Computed values

SrCrP in P4/nmm by r2SCAN+rVV10 -> net magnetization 0.0 Bohr magnetons per atom
Ba2GdTaO6 in I4/m by r2SCAN -> net magnetization 0.7 Bohr magnetons per atom
BaFe₂S₄ in I422 by r2SCAN linear response, mean field -> mean-field Néel temperature T_N from linear-response theory 1884 K
AgCoPdCl₆ in Cm by r2SCAN+U -> average volume per atom 24 A^3/atom
ZrNbI₅ in P1̄ by r2SCAN+D4 -> ΔE_f -0.9 eV atom⁻¹
Sr₂CrCl₆ in C2/m by r2SCAN+rVV10 -> mass density 3.06 g/cm³, energy above the lowest-energy combination of other phases 33 meV/atom, cohesive energy 4.12 eV atom⁻¹
Sr₂CrOsO₆ in Fm3̄m, transition: Curie by r2SCAN linear response -> Weiss temperature from linear-response exchange parameters -954 K, linear-response magnon bandwidth W 178 meV
TaCo₂Os in P4/mmm by r2SCAN -> ΔE_f -0.1 eV atom⁻¹